r2SCAN meta-GGA predicts that a neutral Mo vacancy (next to 2 Mo and 6 Nb) in Nb2Mo3 in R-3m (35-atom cell) has a mean outward NN displacement Δr around the defect of -0.057 Å and a largest host-atom relaxation distance of 0.076 Å.